compound & symmetry & theory & electron MFP at 300 K from r²SCAN [nm] \\
\hline
NiRhBe2 & Fm-3m & phonons alone in r2SCAN, at 300 K & 25.7 \\
LiHo2Ni2B6 & Cmmm & phonons alone in r2SCAN, at 300 K & 9.8 \\
PdAu & P-6m2 & phonons alone in r2SCAN, at 300 K & 22.0 \\
ZrBe2H2 & P-3m1 & phonons alone in r2SCAN, at 300 K & 66.3 \\